Computed values

At the r2SCAN level, orthorhombic Al₄BaO₇ (Pnma) shows a distance between the nearest aluminum and oxygen atoms of 1.73 Å and a distance between the nearest barium and oxygen atoms of 2.88 Å.